AlHfNbO₆ (P4₂nm, #102), neutral niobium-on-hafnium antisite, supercell of 36 atoms by RS-DDH -> calculated largest spacing between adjacent energy levels near the Fermi level 2.130 eV, calculated HOMO-LUMO energy gap ΔE_HL 2.053 eV, total spin moment per cell 1 μ_B, max. atomic spin moment m_s 0.326 μ_B
Ga6Al2As7Sb (Pmm2), S substituting for As (site 3 of 4), 1 in 14 by DFT (LDA) -> calculated largest spacing between adjacent energy levels near the Fermi level 0.322 eV, calculated HOMO-LUMO energy gap ΔE_HL 0.000 eV
M'-GdTaO₄, gadolinium-site cadmium, 1/4 substitution by DFT-HSE06 -> calculated largest spacing between adjacent energy levels near the Fermi level 4.913 eV, calculated HOMO-LUMO energy gap ΔE_HL 0.173 eV, total spin moment per cell 20 μ_B, max. atomic spin moment m_s 6.842 μ_B
Cs₂ReFBr₅ (I4mm, #107) by mBEEF (remark: not the ground state) -> calculated largest spacing between adjacent energy levels near the Fermi level 1.507 eV, calculated HOMO-LUMO energy gap ΔE_HL 1.507 eV
SrAuO₂ (C2/m, #12), neutral vacant oxygen site (4-fold site), supercell of 24 atoms by DFT-PBEsol -> calculated largest spacing between adjacent energy levels near the Fermi level 1.202 eV, calculated HOMO-LUMO energy gap ΔE_HL 1.202 eV
CdGa₂Se₂Te₂ (P1, #1), neutral interstitial fluorine, supercell of 35 atoms by PBEsol+D3(BJ) -> calculated largest spacing between adjacent energy levels near the Fermi level 1.137 eV, calculated HOMO-LUMO energy gap ΔE_HL 0.000 eV
BaTa₂O₆ (P4/mmm, #123) by DFT-HSE06 -> calculated largest spacing between adjacent energy levels near the Fermi level 3.657 eV, calculated HOMO-LUMO energy gap ΔE_HL 3.657 eV; vs experiment: BaTa2O6 (orthorhombic): band gap = 4.1 eV
Pb₂Sn₂HgS₅ (Cm, #8), sulfur-site bromine (site 5 of 5), 1/15 substitution by DFT-HSE06 -> calculated largest spacing between adjacent energy levels near the Fermi level 1.109 eV, calculated HOMO-LUMO energy gap ΔE_HL 0.000 eV
AgSnAsTe₃ (P2₁/m, #11), tin-site gallium, 1/4 substitution by DFT-HSE06 -> calculated largest spacing between adjacent energy levels near the Fermi level 0.447 eV, calculated HOMO-LUMO energy gap ΔE_HL 0.000 eV
CaH₂CdO₂Cl₂ (P3m1, #156), neutral vacant hydrogen site (site 2 of 2), supercell of 32 atoms by sX-LDA -> calculated largest spacing between adjacent energy levels near the Fermi level 3.791 eV, calculated HOMO-LUMO energy gap ΔE_HL 3.791 eV, total spin moment per cell 1 μ_B, max. atomic spin moment m_s 0.894 μ_B
MgC₂ (P4₂/mnm, #136), magnesium-site palladium, 1/16 substitution by DFT-HSE06 (remark: doubtful: the cell's symmetry or starting geometry may have kept it from a lower structure) -> calculated largest spacing between adjacent energy levels near the Fermi level 3.214 eV, calculated HOMO-LUMO energy gap ΔE_HL 3.214 eV
NaGaTe₂ (I4̄2d, #122) by DD-RSH-CAM -> calculated largest spacing between adjacent energy levels near the Fermi level 2.590 eV, calculated HOMO-LUMO energy gap ΔE_HL 2.590 eV
SrAl₂As₂ (R3̄m, #166), aluminum-site indium, 1/14 substitution by PBEsol0 -> calculated largest spacing between adjacent energy levels near the Fermi level 1.182 eV, calculated HOMO-LUMO energy gap ΔE_HL 1.182 eV
Zn2MnPN4 (Fmm2) by r2SCANh -> calculated largest spacing between adjacent energy levels near the Fermi level 1.210 eV, calculated HOMO-LUMO energy gap ΔE_HL 0.863 eV, max. atomic spin moment m_s 3.542 μ_B
ZrSe₂Br₂ (C2/m, #12) by HSE06+D3 -> calculated largest spacing between adjacent energy levels near the Fermi level 2.072 eV, calculated HOMO-LUMO energy gap ΔE_HL 2.072 eV
Ga₄BAs₅ (I4̄, #82), neutral vacant arsenic site (next to 4 Ga), supercell of 40 atoms by DFT-HSE06 -> calculated largest spacing between adjacent energy levels near the Fermi level 0.903 eV, calculated HOMO-LUMO energy gap ΔE_HL 0.000 eV